With RPBE, we obtain for the Σ35 (513)[11-2] symmetric tilt grain boundary in fcc Cu (loaded normal to the GB at 0 K, lateral dimensions fixed, 40-site bicrystal, minimum width 4.4 Å, GB spacing 12 Å, 450 eV cutoff, strain relative to the clean bicrystal length, tension positive) a normal stress at 0% elongation of -0.4 GPa, a normal stress at 3% elongation of 3.7 GPa, a normal stress at 6% elongation of 7.0 GPa, a normal stress at 9% elongation of 9.6 GPa, a normal stress at 12% elongation of 11.3 GPa and a normal stress at 15% elongation of 12.4 GPa.